Formula & Theory & Result \\
\hline
atomic oxygen on a Co monolayer on Ni/Co(0001) at a strain of +1% & r²SCAN (VASP, free layers: 3, k points: 12, layers: 6) & O adsorption energy at 1/4 ML -2.96 eV \\
chemisorbed oxygen on Co(0001) with +2% lattice strain & r²SCAN (VASP) & O adsorption energy at 1/4 ML -2.89 eV; O adsorption energy from 1/4 to 1/2 ML -2.14 eV; O adsorption energy from 1/2 to 1 ML -1.33 eV \\